DFT results

Crystal & Symmetry & System & Theory & Result & experiment \\
\hline
InP & P42/mnm & - & PBEsol & formation energy -0.14 eV/atom & InP (F-43m): formation enthalpy -88.7 kJ/mol (298 K) \\
AlP & P-3m1 & (0001) surface & band alignment in G0W0 (on r2SCAN's bands) & ionisation energy by G0W0 6.16 eV; electron affinity by G0W0 at the most stable face 4.35 eV & - \\